Q: What does PBEsol give for MnCo4Ni3 [P-4m2]?
A: The lattice constant a is 3.506 Å, the lattice constant c is 6.904 Å, the density is 9.135 g/cm³, the mean distance to the nearest neighbour is 2.433 Å, the shortest distance from Mn to its first shell of neighbours is 2.479 Å and the longest distance from Mn to its first shell of neighbours is 2.515 Å.